Calculated properties

DFT-r2SCAN predicts that monoclinic Ba₄IrO₇ (space group C2) has a shear modulus of elasticity of 36 GPa and a tensile modulus of 95 GPa.